Task: estimate the r2SCAN result for CdI2-type GeI2 (P-3m1).
Answer: electronic part of the relative permittivity at the r²SCAN level 7.35